First-principles data

| Compound | Space group | Case | Method | net spin moment [μB/atom] |
|---|---|---|---|---|
| CrNbTiN$_3$ | P3m1 | - | r2SCAN | 0.40 |
| CsCl-type CoSi | Pm-3m | - | r2SCAN | 0.46 |
| beta-Fe2PO5 | I41/amd | +1% biaxial strain in the (001) plane | PBEsol | 0.00 |
| Rb2KNi3F9 | P4/mmm | - | PBE+U | 0.13 |